Simulation summary

Formula & Space group & Case & Method & Remark & Workfunction [eV] \\
\hline
CuNi2Ti & P4/mmm & (110) surface, 10.7 Å thin film & DFT (LDA) & - & 4.9 \\
Y3Se2 & R-3c & (10-11) surface, 11.3 Å film & HISS & - & 3.0 \\
Hf2ZrCoCu2Al3 & Amm2 & (110) surface, 7.5 Å film & r2SCAN+rVV10 & - & 4.0 \\
NiHfGe & F-43m & (110) surface, 6.1 Å thin film & vdW-DF3-opt2 & - & 4.4 \\
TaWVC3 & P3m1 & (11-20) surface, 6.1 Å thin film & DFT-PBEsol & - & 4.5 \\
Zr2MnRh & - & (110) film, about 11 Å thick, with Ti for the outermost Mn & EV93 & doubtful & 3.5 \\
Al2PtIrMg4 & P-6m2 & (11-20) surface, 10.8 Å thin film & DFT-PBEsol & - & 4.2 \\
IrBaGe & P4/nmm & (100) surface, 10.5 Å thin film & HISS+SOC & - & 2.6 \\
BaAu2InSn & P4/nmm & (110) surface, 9.8 Å film & TASK & doubtful & 3.3 \\
AgZn4 & I4/mmm & (101) surface, 8.2 Å film & vdW-DF & - & 3.6 \\
ZnRhRuV & F-43m & (110) surface, 6.3 Å thin film & r2SCAN+SOC & - & 4.7 \\
PtSSe & - & Se-site I (ISe) (site 3 of 4) in a sheet, substitution level 1/12 & DFT-PBEsol & doubtful & 4.6 \\